YCoGa$_3$Ge (I4mm) / DFT (r2SCAN) / avg. Bader vol. (Y) 15.2 Å3 / avg. Bader vol. (Co) 14.8 Å3 / avg. Bader vol. (Ga) 16.9 Å3 / avg. Bader vol. (Ge) 22.6 Å3
Ba$_2$AuBi (Fm$\bar{3}$m) / r²SCAN+rVV10 / avg. Bader vol. (Ba) 28.5 Å3 / avg. Bader vol. (Au) 37.7 Å3 / avg. Bader vol. (Bi) 47.1 Å3
Ca$_8$Pd$_2$Al (C2/m) / DFT (r2SCAN) / avg. Bader vol. (Ca) 19.4 Å3 / avg. Bader vol. (Pd) 59.0 Å3 / avg. Bader vol. (Al) 69.2 Å3
PtCu$_2$Al$_6$ (Immm) / DFT (r2SCAN) / avg. Bader vol. (Pt) 38.0 Å3 / avg. Bader vol. (Cu) 28.1 Å3 / avg. Bader vol. (Al) 8.7 Å3
TbSF (P4/nmm) / DFT (r2SCAN) / avg. Bader vol. (Tb) 14.2 Å3 / avg. Bader vol. (S) 23.6 Å3 / avg. Bader vol. (F) 11.1 Å3
Cu$_3$MgMn$_4$O$_{12}$ (Im$\bar{3}$) / r²SCAN+U / avg. Bader vol. (Cu) 9.0 Å3 / avg. Bader vol. (Mg) 5.4 Å3 / avg. Bader vol. (Mn) 6.5 Å3 / avg. Bader vol. (O) 10.5 Å3
PrB$_2$C$_2$ (P4/mbm) / DFT (r2SCAN) / avg. Bader vol. (Pr) 18.6 Å3 / avg. Bader vol. (B) 3.8 Å3 / avg. Bader vol. (C) 15.2 Å3
terbium cobalt boride (TbCo₂B₂) (I4/mmm) / DFT (r2SCAN) / avg. Bader vol. (Tb) 15.3 Å3 / avg. Bader vol. (Co) 11.1 Å3 / avg. Bader vol. (B) 10.7 Å3
Ca$_2$Ag$_5$Ga$_3$ (Cmc2$_1$) / DFT (r2SCAN) / avg. Bader vol. (Ca) 13.9 Å3 / avg. Bader vol. (Ag) 22.6 Å3 / avg. Bader vol. (Ga) 19.6 Å3
Ti$_8$Ir$_2$Ga (C2/m) / DFT (r2SCAN) / avg. Bader vol. (Ti) 12.7 Å3 / avg. Bader vol. (Ir) 25.3 Å3 / avg. Bader vol. (Ga) 21.9 Å3
Mg$_2$NiCu (P4/mmm) / DFT (r2SCAN) / avg. Bader vol. (Mg) 5.6 Å3 / avg. Bader vol. (Ni) 23.4 Å3 / avg. Bader vol. (Cu) 23.2 Å3
Ga$_{27}$As$_{25}$N$_2$ (P1) / DFT (r2SCAN) / avg. Bader vol. (Ga) 16.0 Å3 / avg. Bader vol. (As) 28.2 Å3 / avg. Bader vol. (N) 16.2 Å3